First-principles data

- Ca2ZnAs2 in I4/mmm: PET-OMat-S (machine-learned potential) (remark: doubtful: the cell is unstable against strain in DFT) elastic stiffness coefficient c11 65.43 GPa, elastic stiffness coefficient c12 30.71 GPa, elastic stiffness coefficient c13 10.16 GPa, elastic stiffness coefficient c33 90.17 GPa, elastic stiffness coefficient c44 0.17 GPa
- zinc-blende BeS in F-43m, cubic, uniaxial strain ∥ [111]: +1.6%: PBEsol (remark: without LO-TO splitting) highest Γ-point phonon frequency 574 cm^-1
- NbV3 in Fm-3m: PET-OMAD-S (machine-learned potential) atomic volume 14.1 A^3/atom
- MgGeN2 in P3m1, trigonal, biaxially strained by +0.75% in the (0001) plane: PBEsol on HSE06 bands + spin-orbit coupling 300 K electron mobility averaged over x, y and z 573.4 cm²/Vs, mean electron mobility in the plane of strain at 300 K 621.8 cm²/Vs, 300 K electron mobility, perpendicular to the plane of strain 476.8 cm²/Vs